Calculated properties

Q: What does HSEsol give for trigonal FeCo3Ni8(10-10) surface in P-31m (3.7 Å film) (remark: doubtful: the cells may be in different spin or electronic states, so their differences needn't come from the stated change)?
A: The total magnetic moment per atom is 1.37 μ_B/atom.